Computed values

MgI2/SnSe bilayer by r2SCAN+rVV10 -> interlayer adhesion energy 13.1 meV/Å^2, vertical distance between the layers 3.65 Å, interfacial dipole -0.164 eV
MoSeTe/Mo0.25W0.75Se2 bilayer by r2SCAN+rVV10 -> interlayer adhesion energy 17.4 meV/Å^2, vertical distance between the layers 3.75 Å, interfacial dipole -0.0510 eV
MoTe2/GaS bilayer by r2SCAN+rVV10 -> interlayer adhesion energy 14.4 meV/Å^2, vertical distance between the layers 3.73 Å, interfacial dipole 0.0280 eV
ZrSe2/InSe bilayer by r2SCAN+rVV10 -> interlayer adhesion energy 12.6 meV/Å^2, vertical distance between the layers 3.45 Å, interfacial dipole 0.0590 eV
SnSe2/Mo0.75W0.25S2 bilayer by r2SCAN+rVV10 -> interlayer adhesion energy 15.1 meV/Å^2, vertical distance between the layers 3.45 Å, interfacial dipole -0.0286 eV
arsenene on BiTeBr by r2SCAN+rVV10 -> interlayer adhesion energy 10.7 meV/Å^2, vertical distance between the layers 3.51 Å, interfacial dipole -0.0613 eV
BiTeBr/HfSe2 bilayer by r2SCAN+rVV10 -> interlayer adhesion energy 11.1 meV/Å^2, vertical distance between the layers 3.42 Å, interfacial dipole -0.0245 eV
SrFI on SnSe2 by r2SCAN+rVV10 -> interlayer adhesion energy 9.99 meV/Å^2, vertical distance between the layers 3.72 Å, interfacial dipole -0.0602 eV
MoTe2/GeSe bilayer by r2SCAN+rVV10 -> interlayer adhesion energy 20.2 meV/Å^2, vertical distance between the layers 3.52 Å, interfacial dipole -0.0841 eV
BiClTe/antimonene bilayer by r2SCAN+rVV10 -> interlayer adhesion energy 11.5 meV/Å^2, vertical distance between the layers 3.75 Å, interfacial dipole -0.00546 eV
InOBr on WSSe by r2SCAN+rVV10 -> interlayer adhesion energy 12.8 meV/Å^2, vertical distance between the layers 3.52 Å, interfacial dipole 0.0125 eV
MoSi2N4 on Mo0.75W0.25Te2 by r2SCAN+rVV10 -> interlayer adhesion energy 18.4 meV/Å^2, vertical distance between the layers 3.61 Å, interfacial dipole -0.149 eV
InSe/WSTe bilayer by r2SCAN+rVV10 -> interlayer adhesion energy 14.6 meV/Å^2, vertical distance between the layers 3.67 Å, interfacial dipole 0.126 eV
InSe on SnSe by r2SCAN+rVV10 -> interlayer adhesion energy 16.5 meV/Å^2, vertical distance between the layers 3.36 Å, interfacial dipole 0.0252 eV
BN/MoSi2N4 bilayer by r2SCAN+rVV10 -> interlayer adhesion energy 19.3 meV/Å^2, vertical distance between the layers 3.31 Å, interfacial dipole -0.0418 eV
Cu2WS4/WSTe bilayer by r2SCAN+rVV10 -> interlayer adhesion energy 14.9 meV/Å^2, vertical distance between the layers 3.50 Å, interfacial dipole 0.102 eV
ZrSe2 on MoTe2 by r2SCAN+rVV10 -> interlayer adhesion energy 15.9 meV/Å^2, vertical distance between the layers 3.61 Å, interfacial dipole 0.202 eV
Mo0.25W0.75S2/HfSeS bilayer by r2SCAN+rVV10 -> interlayer adhesion energy 15.8 meV/Å^2, vertical distance between the layers 3.35 Å, interfacial dipole -0.0253 eV
PtS2/SnS bilayer by r2SCAN+rVV10 -> interlayer adhesion energy 19.8 meV/Å^2, vertical distance between the layers 3.19 Å, interfacial dipole 0.398 eV
Mg(OH)2/In2Se3-tet bilayer by r2SCAN+rVV10 -> interlayer adhesion energy 11.9 meV/Å^2, vertical distance between the layers 2.48 Å, interfacial dipole -0.116 eV
WTe2/WSi2N4 bilayer by r2SCAN+rVV10 -> interlayer adhesion energy 19.2 meV/Å^2, vertical distance between the layers 3.61 Å, interfacial dipole 0.143 eV
TeO2/InSe bilayer by r2SCAN+rVV10 -> interlayer adhesion energy 13.1 meV/Å^2, vertical distance between the layers 3.13 Å, interfacial dipole -0.0390 eV
Mo0.25W0.75Se2/Sb2Te3 bilayer by r2SCAN+rVV10 -> interlayer adhesion energy 15.9 meV/Å^2, vertical distance between the layers 3.62 Å, interfacial dipole -0.0192 eV
PtSe2/MoSe2 bilayer by r2SCAN+rVV10 -> interlayer adhesion energy 16.0 meV/Å^2, vertical distance between the layers 3.49 Å, interfacial dipole 0.0614 eV
InSe/PtSeS bilayer by r2SCAN+rVV10 -> interlayer adhesion energy 13.0 meV/Å^2, vertical distance between the layers 3.41 Å, interfacial dipole -0.00119 eV
MgI2 on SbI3 by r2SCAN+rVV10 -> interlayer adhesion energy 8.90 meV/Å^2, vertical distance between the layers 3.83 Å, interfacial dipole -0.0319 eV
MoSSe/BiTeBr bilayer by r2SCAN+rVV10 -> interlayer adhesion energy 12.8 meV/Å^2, vertical distance between the layers 3.46 Å, interfacial dipole -0.0297 eV
HfSSe/PtSTe bilayer by r2SCAN+rVV10 -> interlayer adhesion energy 14.6 meV/Å^2, vertical distance between the layers 3.65 Å, interfacial dipole 0.193 eV
SnO/MgAl2Se4 bilayer by r2SCAN+rVV10 -> interlayer adhesion energy 9.89 meV/Å^2, vertical distance between the layers 4.00 Å, interfacial dipole 0.0560 eV
HfNCl/PtTeSe bilayer by r2SCAN+rVV10 -> interlayer adhesion energy 12.9 meV/Å^2, vertical distance between the layers 3.45 Å, interfacial dipole -0.105 eV
arsenene on InSe by r2SCAN+rVV10 -> interlayer adhesion energy 11.7 meV/Å^2, vertical distance between the layers 3.59 Å, interfacial dipole -0.0410 eV
SnO/MgAl2S4 bilayer by r2SCAN+rVV10 -> interlayer adhesion energy 10.2 meV/Å^2, vertical distance between the layers 3.91 Å, interfacial dipole 0.0901 eV